DFT results

hybrid DFT (HSE06) predicts that rhombohedral Au3Ag2Sn (space group R32, no. 155) has an elastic tensor component C33 of 163.4 GPa, an elastic tensor component C44 of 33.15 GPa, a VRH Poisson's ratio of 0.394, a longitudinal sound velocity vl (polycrystalline) of 3.216 km/s, a polycrystalline transverse sound velocity of 1.346 km/s and a Debye temperature ΘD from the average sound velocity of 171.8 K.
DFT (r2SCAN) predicts that tetragonal MgAl2GeN4 (space group I-42m, no. 121) has an elastic tensor component C33 of 255.5 GPa, an elastic tensor component C44 of 169.3 GPa, a VRH Poisson's ratio of 0.258, a longitudinal sound velocity vl (polycrystalline) of 9.298 km/s, a polycrystalline transverse sound velocity of 5.312 km/s and a Debye temperature ΘD from the average sound velocity of 789.5 K.
r²SCAN+rVV10 predicts that SiGeS2Se2 (space group P-3m1) has an elastic tensor component C33 of 31.79 GPa, an elastic tensor component C44 of 8.51 GPa and a VRH Poisson's ratio of 0.264.
DFT (r2SCAN) predicts that tetragonal Ti3NbPd2 (space group P4/mmm, no. 123) has an elastic tensor component C33 of 227.9 GPa, an elastic tensor component C44 of 48.15 GPa, a Drude ħω_p (rms average over x, y and z) of 4.422 eV, a Drude ħω_p (ab-plane component) of 4.776 eV, a c-axis Drude plasma frequency of 3.611 eV and a ρ × λ (directional average) of 8.507 10⁻¹⁶ Ω m².
DFT (r2SCAN) predicts that YIn2AlN4 (space group I-4) has an elastic tensor component C33 of 189.8 GPa, an elastic tensor component C44 of 74.17 GPa, a VRH Poisson's ratio of 0.339, a longitudinal sound velocity vl (polycrystalline) of 6.190 km/s, a polycrystalline transverse sound velocity of 3.057 km/s and a Debye temperature ΘD from the average sound velocity of 417.0 K.
DFT-PBEsol gives hexagonal Ti6Si2C (space group P-62m, no. 189) an elastic tensor component C33 of 287.6 GPa, an elastic tensor component C44 of 130.4 GPa, a VRH Poisson's ratio of 0.219, a longitudinal sound velocity vl (polycrystalline) of 8.327 km/s, a polycrystalline transverse sound velocity of 4.995 km/s and a Debye temperature ΘD from the average sound velocity of 685.9 K.
DFT-PBEsol predicts that trigonal W4Mo2C3Si3 (space group P3m1, no. 156) has an elastic tensor component C33 of 451.3 GPa, an elastic tensor component C44 of 220.9 GPa, a VRH Poisson's ratio of 0.270, a longitudinal sound velocity vl (polycrystalline) of 6.562 km/s, a polycrystalline transverse sound velocity of 3.681 km/s and a Debye temperature ΘD from the average sound velocity of 528.4 K.
DFT-PBEsol gives trigonal NbMoSi2 (space group P3m1, no. 156) an elastic tensor component C33 of 320.3 GPa, an elastic tensor component C44 of 169.0 GPa and a VRH Poisson's ratio of 0.383.
DFT-PBEsol gives HfTiN (space group P4/nmm) an elastic tensor component C33 of 290.5 GPa, an elastic tensor component C44 of 121.5 GPa, a Drude ħω_p (rms average over x, y and z) of 4.564 eV, a Drude ħω_p (ab-plane component) of 5.427 eV, a c-axis Drude plasma frequency of 1.894 eV and a ρ × λ (directional average) of 12.82 10⁻¹⁶ Ω m².
DFT-PBEsol predicts that tetragonal K2MgCl2I2 (space group I4/mmm, no. 139) has an elastic tensor component C33 of 29.14 GPa, an elastic tensor component C44 of 5.23 GPa, a VRH Poisson's ratio of 0.283, a longitudinal sound velocity vl (polycrystalline) of 3.111 km/s, a polycrystalline transverse sound velocity of 1.712 km/s and a Debye temperature ΘD from the average sound velocity of 180.4 K.
DFT-PBEsol gives Pd2NiSn4 (space group R-3m) an elastic tensor component C33 of 177.1 GPa, an elastic tensor component C44 of 51.98 GPa, a VRH Poisson's ratio of 0.345, a longitudinal sound velocity vl (polycrystalline) of 4.215 km/s, a polycrystalline transverse sound velocity of 2.049 km/s and a Debye temperature ΘD from the average sound velocity of 253.0 K.
rVV10 gives HfPtSSe3 (space group P3m1) an elastic tensor component C33 of 36.86 GPa, an elastic tensor component C44 of 12.47 GPa and a VRH Poisson's ratio of 0.251.
hybrid DFT (HSE06) gives In3PSb2 (space group P3m1) an elastic tensor component C33 of 98.16 GPa, an elastic tensor component C44 of 22.94 GPa, a VRH Poisson's ratio of 0.279, a HV (empirical estimate) of 3.901 GPa, a longitudinal sound velocity vl (polycrystalline) of 3.956 km/s and a polycrystalline transverse sound velocity of 2.191 km/s.
DFT-PBEsol predicts that Pb5Sn3 (space group R3m) has an elastic tensor component C33 of 59.68 GPa, an elastic tensor component C44 of 11.55 GPa, a VRH Poisson's ratio of 0.319, a longitudinal sound velocity vl (polycrystalline) of 2.636 km/s, a polycrystalline transverse sound velocity of 1.360 km/s and a Debye temperature ΘD from the average sound velocity of 133.8 K.
DFT-PBEsol predicts that hexagonal Ag2LaZn3 (space group P6/mmm, no. 191) has an elastic tensor component C33 of 165.5 GPa, an elastic tensor component C44 of 37.80 GPa, a Drude ħω_p (rms average over x, y and z) of 4.945 eV, a Drude ħω_p (ab-plane component) of 4.792 eV, a c-axis Drude plasma frequency of 5.237 eV and a ρ × λ (directional average) of 13.04 10⁻¹⁶ Ω m².
DFT-PBEsol predicts that tetragonal Mo3Pt2Cu3 (space group P-4m2, no. 115) has an elastic tensor component C33 of 330.9 GPa, an elastic tensor component C44 of 116.4 GPa, a VRH Poisson's ratio of 0.342, a longitudinal sound velocity vl (polycrystalline) of 5.243 km/s, a polycrystalline transverse sound velocity of 2.567 km/s and a Debye temperature ΘD from the average sound velocity of 357.4 K.
DFT-PBEsol gives tetragonal HfGeO4 (space group I-4m2, no. 119) an elastic tensor component C33 of 262.7 GPa, an elastic tensor component C44 of 45.22 GPa, a VRH Poisson's ratio of 0.354, a longitudinal sound velocity vl (polycrystalline) of 6.120 km/s, a polycrystalline transverse sound velocity of 2.909 km/s and a Debye temperature ΘD from the average sound velocity of 423.1 K.
DFT-PBEsol gives rhombohedral CsRbPtH2 (space group R3m, no. 160) an elastic tensor component C33 of 23.24 GPa, an elastic tensor component C44 of 4.21 GPa, a VRH Poisson's ratio of 0.346, a longitudinal sound velocity vl (polycrystalline) of 2.065 km/s, a polycrystalline transverse sound velocity of 1.002 km/s and a Debye temperature ΘD from the average sound velocity of 109.4 K.
hybrid DFT (HSE06) predicts that hexagonal CaRh3InGe (space group P-6m2, no. 187) has an elastic tensor component C33 of 262.6 GPa, an elastic tensor component C44 of 67.99 GPa, a VRH Poisson's ratio of 0.321, a longitudinal sound velocity vl (polycrystalline) of 4.926 km/s, a polycrystalline transverse sound velocity of 2.531 km/s and a Debye temperature ΘD from the average sound velocity of 319.1 K.
DFT-PBEsol predicts that tetragonal ZrGa2Ge (space group P4/mmm, no. 123) has an elastic tensor component C33 of 128.1 GPa, an elastic tensor component C44 of 51.05 GPa, a Drude ħω_p (rms average over x, y and z) of 7.048 eV, a Drude ħω_p (ab-plane component) of 7.420 eV, a c-axis Drude plasma frequency of 6.236 eV and a ρ × λ (directional average) of 9.045 10⁻¹⁶ Ω m².
rVV10 gives trigonal ReSSe (space group P-3m1, no. 164) an elastic tensor component C33 of 50.33 GPa, an elastic tensor component C44 of 5.37 GPa and a VRH Poisson's ratio of 0.289.
DFT-PBEsol gives rhombohedral CsRb2InCl6 (space group R3, no. 146) an elastic tensor component C33 of 14.80 GPa, an elastic tensor component C44 of 7.22 GPa, a VRH Poisson's ratio of 0.349, a longitudinal sound velocity vl (polycrystalline) of 2.721 km/s, a polycrystalline transverse sound velocity of 1.310 km/s and a Debye temperature ΘD from the average sound velocity of 133.4 K.
DFT-PBEsol gives hexagonal TaRu2 (space group P63/mmc, no. 194) an elastic tensor component C33 of 516.4 GPa, an elastic tensor component C44 of 73.99 GPa, a VRH Poisson's ratio of 0.384, a longitudinal sound velocity vl (polycrystalline) of 5.129 km/s, a polycrystalline transverse sound velocity of 2.223 km/s and a Debye temperature ΘD from the average sound velocity of 304.6 K.
DFT-PBEsol gives hexagonal HfNbCSb (space group P63mc, no. 186) an elastic tensor component C33 of 290.0 GPa, an elastic tensor component C44 of 132.8 GPa, a VRH Poisson's ratio of 0.273, a longitudinal sound velocity vl (polycrystalline) of 5.304 km/s, a polycrystalline transverse sound velocity of 2.964 km/s and a Debye temperature ΘD from the average sound velocity of 388.1 K.
DFT-PBEsol predicts that tetragonal LaTi2CoPd (space group I4mm, no. 107) has an elastic tensor component C33 of 138.8 GPa, an elastic tensor component C44 of 22.86 GPa, a VRH Poisson's ratio of 0.370, a longitudinal sound velocity vl (polycrystalline) of 4.667 km/s, a polycrystalline transverse sound velocity of 2.118 km/s and a Debye temperature ΘD from the average sound velocity of 268.6 K.
DFT (r2SCAN) predicts that LaCdSi (space group P63/mmc) has an elastic tensor component C33 of 93.25 GPa, an elastic tensor component C44 of 48.61 GPa, a VRH Poisson's ratio of 0.228, a longitudinal sound velocity vl (polycrystalline) of 4.676 km/s, a polycrystalline transverse sound velocity of 2.775 km/s and a Debye temperature ΘD from the average sound velocity of 312.4 K.
DFT-PBEsol gives tetragonal Ag2HgSiS4 (space group I-42m, no. 121) an elastic tensor component C33 of 85.27 GPa, an elastic tensor component C44 of 22.94 GPa, a VRH Poisson's ratio of 0.379, a longitudinal sound velocity vl (polycrystalline) of 4.104 km/s, a polycrystalline transverse sound velocity of 1.813 km/s and a Debye temperature ΘD from the average sound velocity of 218.5 K.
DFT (r2SCAN) predicts that tetragonal InAl2P3 (space group I-4m2, no. 119) has an elastic tensor component C33 of 121.9 GPa, an elastic tensor component C44 of 58.31 GPa, a VRH Poisson's ratio of 0.270, a HV (empirical estimate) of 6.821 GPa, a longitudinal sound velocity vl (polycrystalline) of 6.615 km/s and a polycrystalline transverse sound velocity of 3.711 km/s.
DFT-PBEsol gives tetragonal Ti3TaIn2 (space group P4/mmm, no. 123) an elastic tensor component C33 of 150.1 GPa, an elastic tensor component C44 of 91.70 GPa, a Drude ħω_p (rms average over x, y and z) of 3.124 eV, a Drude ħω_p (ab-plane component) of 3.724 eV, a c-axis Drude plasma frequency of 1.238 eV and a ρ × λ (directional average) of 19.14 10⁻¹⁶ Ω m².
hybrid DFT (HSE06) predicts that hexagonal ZrCuGa (space group P-6m2, no. 187) has an elastic tensor component C33 of 204.0 GPa, an elastic tensor component C44 of 101.0 GPa, a VRH Poisson's ratio of 0.225, a longitudinal sound velocity vl (polycrystalline) of 5.676 km/s, a polycrystalline transverse sound velocity of 3.383 km/s and a Debye temperature ΘD from the average sound velocity of 436.6 K.
DFT-PBEsol predicts that trigonal In2SnSTe2 (space group P3m1, no. 156) has an elastic tensor component C33 of 50.66 GPa, an elastic tensor component C44 of 14.73 GPa, a VRH Poisson's ratio of 0.369, a longitudinal sound velocity vl (polycrystalline) of 3.023 km/s, a polycrystalline transverse sound velocity of 1.379 km/s and a Debye temperature ΘD from the average sound velocity of 153.7 K.
DFT-PBEsol predicts that rhombohedral Ga3Al2P2Bi3 (space group R3m, no. 160) has an elastic tensor component C33 of 103.1 GPa, an elastic tensor component C44 of 23.43 GPa, a VRH Poisson's ratio of 0.296, a longitudinal sound velocity vl (polycrystalline) of 3.824 km/s, a polycrystalline transverse sound velocity of 2.058 km/s and a Debye temperature ΘD from the average sound velocity of 228.5 K.